C15 NbCr$_2$, neutral Cr-on-Nb antisite (Cr$_{Nb}$), 24-site supercell by r2SCAN → electronic density of states near the Fermi level (within about 0.4 eV) 0.892 states/eV per atom, spin polarisation of the electronic states near the Fermi level 15.46 %, total spin moment m$_s$ of the cell 3.752 μ_B, largest local spin magnetic moment μ$_{spin}$ 2.870 μ_B
calcium zinc arsenide CaZn$_2$As$_2$ (P$\bar{3}$m1) by HSE06@PBE → calculated minimum direct band gap 1.070 eV
intermetallic ThAu$_2$Al$_2$ (P4/nmm) by r2SCAN → electronic density of states near the Fermi level (within about 0.4 eV) 0.395 states/eV per atom
(010)-oriented In$_3$P$_2$Sb surface (Imm2), 12.9 Å thick film by r2SCAN+D3(BJ) (remark: doubtful: it includes the strain energy of another functional's geometry) → surface formation energy 0.83 J/m^2
NbC (Immm) by PBE → electronic density of states near the Fermi level (within about 0.4 eV) 0.370 states/eV per atom, direction-averaged Drude plasma frequency 7.439 eV, ⟨ρλ⟩ (orientational average) 7.187 10⁻¹⁶ Ω m²
(110)-oriented zinc-blende ZnS surface (F$\bar{4}$3m), 9.5 Å thick film by HSE06 → calculated energy gap 3.67 eV; vs measured: bulk ZnS (zinc blende, F-43m): band gap = 3.68 eV (direct, bulk)
P2-sodium cobalt oxide, Pt replacing Co (Pt$_{Co}$), 1 in every 8 substituted by PW91 (remark: doubtful: it includes the strain energy of another functional's geometry) → substitution energy 2.86 eV
InAlPAs (Pm) by PBE → lattice constant a 5.834 Å, length of lattice vector b 4.125 Å, lattice constant c 12.36 Å
VB, (001) film, about 9 Å thick, with Ni for the outermost V by PBE → E$_{vac}$ − E$_F$ 5.22 eV
Pd (Fm-3m), (111) surface, 17.9 Å film by EAM (force field) → surface formation energy 1.22 J/m^2; vs measured: Pd (fcc, Fm-3m): mean surface energy = 2.1 J/m²
Nb$_2$SeS$_3$Br$_4$ (Cm) by PBE+D3(BJ) → m$_e$* 1.29 m_e
gudmundite (FeSbS) by PBEsol → mean separation ⟨d⟩ between antimony and its 4 closest neighbors 2.555 Å
(001)-oriented rock-salt zirconium nitride surface (Fm$\bar{3}$m), 20.5 Å thick film by optB88-vdW (remark: doubtful: it includes the strain energy of another functional's geometry) → surface formation energy 1.75 J/m^2
ZnSiCS, (11-20) film, about 8 Å thick (on the ordered crystal's own axes) by rSCAN → E$_{vac}$ − E$_{CBM}$ 3.99 eV
NbW$_3$Te$_2$S$_2$Se$_4$, 2D sheet by LDA → calculated energy gap 0.00 eV
silicon carbide (P3m1), P replacing Si (P$_{Si}$) (site 4 of 5), P doping level: 2.86% by PBE → lattice constant a 3.091 Å, lattice constant c 12.64 Å, mean distance between the dopant and its 4 nearest neighbours 1.831 Å, relative change in volume per atom -0.355 %